With r2SCAN+U, with HSE06's ε∞, we obtain for SnVO4 in Cmmm a top of the phonon spectrum at Γ with the LO–TO correction applied of 854 cm^-1 and a maximum principal refractive index n_max of 2.43.
With r²SCAN, we obtain for the (021) surface of La2Mo3O12 in C2/c a surface energy γ of 0.54 J/m².
With Boltzmann equation in the hybrid HSE06, we obtain for rhombohedral FeF3 in R-3c (remark: without scattering by spins) a highest-to-lowest directional ratio of lattice thermal conductivity κl at 300 K obtained by solving the BTE with HSE06 of 1.10, a LTC in the most thermally resistive direction at 300 K from the phonon Boltzmann equation at the HSE06 level of 4.78 W/mK and a direction-averaged lattice thermal conductivity κ_lat at 300 K from the HSE06 phonon BTE of 4.94 W/mK.
Calculations on ordered Cd0.5Zn0.5Te0.75Se0.25 in C2 with HSE06 yield a calculated smallest direct gap of 1.68 eV, a crystallographic density Dx of 5.58 g/cc and an energy relative to competing phases of 26 meV per atom.
Calculations on Ga4Ba3 in Immm with r2SCAN+rVV10 yield an incompressibility of 30 GPa.
With GGA-PBEsol, we obtain for Pd3Rh2(01-15) in R-3m a work function Φ of 5.31 eV.
Calculations on Al11Tc4 in P-1 with r²SCAN yield a crystallographic density Dx of 5.10 g/cc, an energy relative to competing phases of -48 meV per atom, an E_coh of 4.81 eV atom⁻¹ and a density of states at the Fermi energy of 0.33 per eV per atom.
Calculations on TmLi3S3 in R-3 with HSE06 (remark: 4f levels left out) yield a calculated energy gap of 4.09 eV.